Computed values

[HSEsol] Pt3CdSe4, sheet: calculated smallest direct gap = 1.095 eV
[PBE+D3(BJ)] WReS2Te2 (space group P-6m2): lattice constant a = 3.378 Å, c lattice constant = 12.64 Å, volumetric mass density = 9.164 g cm⁻³, mean nearest-neighbour distance = 2.557 Å
[PBE] CdZnSeTe (space group Pmm2), -0.8% biaxial strain in the (100) plane: atomic volume = 29.3 Å^3/atom
[MACE-MPA-0 (machine-learned potential)] ordered Sc5Ge1.5Si1.5 (space group P-62m): G_H = 64.76 GPa, E_VRH = 152.2 GPa, C11 = 185.8 GPa, C12 = 41.83 GPa, C13 = 31.62 GPa, C33 = 131.7 GPa
[Tersoff (force field)] zinc blende SiC, +1% [001] uniaxial strain: lowest optical-branch frequency at the BZ center (negative for an imaginary mode) = 968.1 1/cm
[LDA] Au3AgIn intermetallic (space group P3m1): B_0 = 129 GPa
[PBEsol] hafnium tin oxide HfSn3O8 (space group P2/m), (001) biaxial strain, ε = +1.2%: calculated smallest direct gap = 1.463 eV
[MACE-MPA-0 (machine-learned potential)] titanium yttrium scandium oxide TiYSc2O6 (space group P4/mmm) (remark: without LO-TO splitting): ω_max(Γ) = 783 1/cm
[rev-vdW-DF2] ZrWS4 (space group P2/m), at 1.5 GPa: atomic volume = 18.8 Å^3/atom
[PET-OMat-S (machine-learned potential)] LuInGa2O6 (space group P-3m1), -1% biaxial strain in the (0001) plane: strain energy E_s = 1.897 meV per atom, mean in-plane stress σ_∥ (positive = tensile) = -2.566 GPa
[PBEsol] SrSnPCl (space group R3m): G_H = 14.50 GPa, E_VRH = 36.16 GPa, C11 = 64.40 GPa, C12 = 17.34 GPa, C13 = 13.86 GPa
[PBEsol] PbCu2 intermetallic (space group I4/mmm): electronic density of states near the Fermi level (within about 0.2 eV) = 0.393 states/eV per atom, average electron speed at the Fermi level = 9.733 10⁵ m/s